Simulation summary

Compound; Space group; System; Method; Remark; Result
Ti2CSn MAX phase; P63/mmc; +0.75% shear strain between [11-20] and [1-100]; DFT (r2SCAN); doubtful: the k-mesh, or the interpolation on it, may be too coarse; near-Fermi-level density of states (DOS, window half-width ≈ 0.2 eV) 0.442 states/eV per atom
WMo; Cmmm; uniaxial strain ∥ [001]: +0.8%; TPSS; -; "near-Fermi-level density of states (DOS, window half-width ≈ 0.2 eV) 0.538 states/eV per atom; mean Fermi velocity ⟨vF⟩ 7.679 10⁵ m/s"
Hf3NbN2; Amm2; -; DFT-PBEsol; -; near-Fermi-level density of states (DOS, window half-width ≈ 0.2 eV) 0.380 states/eV per atom
CuNi3; I4/mmm; under an applied pressure of 6 GPa; DFT-PBE; -; "near-Fermi-level density of states (DOS, window half-width ≈ 0.2 eV) 1.173 states/eV per atom; mean Fermi velocity ⟨vF⟩ 2.212 10⁵ m/s; spin polarization near the Fermi level -65.87 %; maximum local spin moment 0.517 μ_B"
Zn4Te3O; P-43m; -; DFT-PBE; doubtful; near-Fermi-level density of states (DOS, window half-width ≈ 0.2 eV) 0.125 states/eV per atom
NbSi3C4; P3m1; -; r²SCAN+rVV10; -; near-Fermi-level density of states (DOS, window half-width ≈ 0.2 eV) 0.295 states/eV per atom
Fe3Co3Ga2C; P4mm; under an applied pressure of 3 GPa; rSCAN; -; "near-Fermi-level density of states (DOS, window half-width ≈ 0.2 eV) 0.555 states/eV per atom; spin polarization near the Fermi level -16.25 %; maximum local spin moment 2.779 μ_B"
TiVGe2; Cmmm; in the unit cell of TiNbGe2; SCAN; -; "near-Fermi-level density of states (DOS, window half-width ≈ 0.2 eV) 0.673 states/eV per atom; mean Fermi velocity ⟨vF⟩ 3.285 10⁵ m/s"
D022 vanadium trialuminide; I4/mmm; -; DFT (r2SCAN); -; "near-Fermi-level density of states (DOS, window half-width ≈ 0.2 eV) 0.214 states/eV per atom; mean Fermi velocity ⟨vF⟩ 2.033 10⁵ m/s"
WMo4As3P2; Cm; biaxial ε∥ = +2%, (010) plane; AM05; -; near-Fermi-level density of states (DOS, window half-width ≈ 0.2 eV) 0.479 states/eV per atom
Ru2NiAl; Fm-3m; under an applied pressure of 2 GPa; DFT-PBEsol; -; "near-Fermi-level density of states (DOS, window half-width ≈ 0.2 eV) 1.117 states/eV per atom; mean Fermi velocity ⟨vF⟩ 2.792 10⁵ m/s"
ZrSe2; Fm-3m; -; optB88-vdW; -; "near-Fermi-level density of states (DOS, window half-width ≈ 0.2 eV) 0.691 states/eV per atom; mean Fermi velocity ⟨vF⟩ 2.549 10⁵ m/s; energy difference ΔE with respect to the P21/c phase 235.5 meV atom⁻¹"
LiFeP; P4/nmm; -; DFT (r2SCAN); -; near-Fermi-level density of states (DOS, window half-width ≈ 0.2 eV) 0.481 states/eV per atom
TiTaCN; P3m1; -; LDA (VWN); -; "near-Fermi-level density of states (DOS, window half-width ≈ 0.2 eV) 0.742 states/eV per atom; mean Fermi velocity ⟨vF⟩ 2.606 10⁵ m/s"
Ti2Fe4SnC; R-3m; -; DFT-PBE; doubtful; near-Fermi-level density of states (DOS, window half-width ≈ 0.2 eV) 0.331 states/eV per atom
TaWMo; Fmm2; biaxial ε∥ = +0.8%, (001) plane; DFT (LDA); -; "near-Fermi-level density of states (DOS, window half-width ≈ 0.2 eV) 0.471 states/eV per atom; mean Fermi velocity ⟨vF⟩ 7.948 10⁵ m/s; E_strain 2.676 meV atom⁻¹; average of the two in-plane principal stresses (tension taken as positive) 3.354 GPa"